First-principles data

Task: estimate the HSE06 result for a (010)-oriented surface of SrSiO₃ in No. 33 (22.5 Å film).
Answer: conduction band minimum below the vacuum level 1.16 eV

Task: estimate the HSE06 result for a (112̄0)-oriented surface of SnLaSbO₆ in No. 149 (5.3 Å film).
Answer: conduction band minimum below the vacuum level 4.08 eV

Task: estimate the r2SCAN+rVV10 result for a 2D sheet of PbZnO₂ (lead zinc oxide) in No. 99 (2 layers) (remark: doubtful).
Answer: conduction band minimum below the vacuum level 3.86 eV

Q: What does sX-LDA give for a (100)-oriented surface of MgCd₂O₃ (magnesium cadmium oxide) in No. 36 (10.5 Å film)?
A: The conduction band minimum below the vacuum level is 4.45 eV.

Task: estimate the r2SCAN result for a (112̄0)-oriented surface of MgYAlGe₂ (magnesium yttrium aluminum germanide) in No. 156 (8.5 Å film).
Answer: conduction band minimum below the vacuum level 3.60 eV

Task: estimate the HISS result for a (100)-oriented surface of SrTe₃ (strontium telluride) in No. 113 (11.6 Å film).
Answer: conduction band minimum below the vacuum level 4.14 eV

Task: estimate the r2SCAN result for a (110)-oriented surface of Al₂SiS in No. 122 (15.7 Å film).
Answer: conduction band minimum below the vacuum level 4.37 eV

Task: estimate the HISS+SOC result for a (100)-oriented surface of Sr₂Ca₂SbBiO in No. 107 (9.5 Å film).
Answer: conduction band minimum below the vacuum level 2.46 eV

Task: estimate the r2SCAN result for the (001) surface of ScGa2AlO6 in C2/c (7.7 Å film).
Answer: conduction band minimum below the vacuum level 3.66 eV

Task: estimate the PBE0@PBE result for a (111)-oriented surface of vacancy-ordered double perovskite SnCs₂Br₆ in No. 225 (6.2 Å film).
Answer: conduction band minimum below the vacuum level 3.85 eV

Q: What does PBEsol give for a (010)-oriented surface of RbSb (rubidium antimonide) in No. 14 (7.2 Å film)?
A: The conduction band minimum below the vacuum level is 2.66 eV.

Task: estimate the mBEEF result for a (010)-oriented surface of Ba₂BiNbO₆ (barium bismuth niobium oxide) in No. 12 (12.0 Å film).
Answer: conduction band minimum below the vacuum level 2.49 eV

Task: estimate the LDA result for a (001)-oriented surface of GeSiO₄ in No. 113 (16.8 Å film).
Answer: conduction band minimum below the vacuum level 5.57 eV

Task: estimate the MS-PBEl result for a (100)-oriented surface of CdLi₂SiS₄ in No. 82 (14.0 Å film).
Answer: conduction band minimum below the vacuum level 2.63 eV

Q: What does r2SCAN+rVV10 give for a sheet of PbSnS2 in P21/c (3 layers)?
A: The conduction band minimum below the vacuum level is 3.07 eV.

Q: What does PBEsol give for a (100)-oriented surface of InBa₂O₃Cl in No. 129 (6.3 Å film)?
A: The conduction band minimum below the vacuum level is 2.96 eV.

Q: What does r2SCAN give for the (100) surface of Zn6S5Se in C2 (11.5 Å film)?
A: The conduction band minimum below the vacuum level is 3.46 eV.

Task: estimate the HISS result for a (100)-oriented surface of CaCs₂ClI₃ in No. 71 (10.7 Å film).
Answer: conduction band minimum below the vacuum level 1.40 eV

Task: estimate the HSE06 result for a (112̄0)-oriented surface of RbY₂TlS₄ (rubidium yttrium thallium sulfide) in No. 187 (8.0 Å film).
Answer: conduction band minimum below the vacuum level 1.73 eV

Task: estimate the PBEsol result for the (010) surface of NaLi2AsO4 in Pmn21 (10.4 Å film).
Answer: conduction band minimum below the vacuum level 2.24 eV

Task: estimate the HSEsol result for the (001) surface of Cs2Po5 in C2/m (15.9 Å film).
Answer: conduction band minimum below the vacuum level 3.10 eV

Q: What does r2SCAN give for a (110) film of CsH2N (about 10 Å thick (on the ordered crystal's own axes))?
A: The conduction band minimum below the vacuum level is 0.60 eV.

Q: What does r2SCAN give for the (11-20) surface of KRuTeO6 in P312 (7.8 Å film) (remark: not the ground state)?
A: The conduction band minimum below the vacuum level is 6.02 eV.

Q: What does r2SCAN+D3(BJ)-ATM give for the (010) surface of Ga2Ge2O7 in P21/c (9.7 Å film)?
A: The conduction band minimum below the vacuum level is 5.46 eV.

Q: What does MS1 give for a (112̄0)-oriented surface of Ba₂NH in No. 164 (9.6 Å film)?
A: The conduction band minimum below the vacuum level is 1.00 eV.

Task: estimate the LDA result for a (112̄0)-oriented surface of LaKSSe in No. 160 (10.8 Å film).
Answer: conduction band minimum below the vacuum level 2.64 eV

Task: estimate the HSE06+D3(BJ) result for a 2D sheet of Zr₂SSeTe₂ in No. 6 (2 layers) (remark: doubtful).
Answer: conduction band minimum below the vacuum level 4.76 eV

Q: What does HSE06 give for a (100)-oriented surface of CsNaPtAs₂ (cesium sodium platinum arsenide) in No. 63 (10.2 Å film)?
A: The conduction band minimum below the vacuum level is 1.61 eV.

Task: estimate the LDA result for a 2D sheet of ScPS₄ in No. 2 (1 layer).
Answer: conduction band minimum below the vacuum level 4.75 eV

Task: estimate the r2SCAN+rVV10 result for a 2D sheet of TlOCl.
Answer: conduction band minimum below the vacuum level 6.38 eV

Q: What does HSE06 give for a 2D sheet of SnGeS₂Se₂ in No. 11 (4 layers)?
A: The conduction band minimum below the vacuum level is 5.25 eV.

Q: What does rMS-RPBEl give for a (010)-oriented surface of Al₄InAs₂Sb₃ in No. 8 (8.5 Å film)?
A: The conduction band minimum below the vacuum level is 3.93 eV.